Simulation summary

Task: estimate the HSE06-D3(BJ)//r2SCAN+rVV10 result for the reaction Ru(acac)2(CO)2 → Ru(acac)2(CO)* + CO (Ru(acac)2(CO)2 = bis(acetylacetonato)dicarbonylruthenium) at a full inhibitor layer of bis(dimethylamino)dimethylsilane (bound by SiMe2(NMe2)2 + H* → SiC4H12N* + C2H7N; 2.1 per nm²) on amorphous SiO2 surface bearing 4.1 OH groups per nm² (1.45 nm² of surface per supercell) (remark: not checked against measurements; one patch of a glass that a learned potential made; the slab has a lower form).
Answer: apparent activation energy relative to the separated reactants 1.52 eV, barrier height measured from the adsorbed state 2.36 eV, increase in TS energy caused by the inhibitor, relative to the uninhibited surface, each at its best site 0.98 eV, energy change of reaction from isolated reactants to adsorbed products 1.37 eV and reaction energy between isolated reactants and isolated products 1.30 eV

Q: What does rev-vdW-DF2//r2SCAN+rVV10 give for the reaction RuO4 → RuO3* + O* at a full inhibitor layer of N,N-dimethylaniline (bound by PhNMe2 → C8H10N* + ½ H2; 1.9 per nm²) on bare Ru(0001) (1.57 nm² cell) (remark: not checked against measurements; from a constrained structure, not a true saddle; other bonds change too; the inhibitors move aside, over an unknown barrier)?
A: The apparent activation energy relative to the separated reactants is -2.04 eV and the increase in TS energy caused by the inhibitor, relative to the uninhibited surface, each at its best site is 2.49 eV.